Crystal; Symmetry; Functional; Harmonic average of the effective mass of holes over crystal directions [m_e]
trigonal SrAg₂Te₂; P3̄m1; LDA; 0.170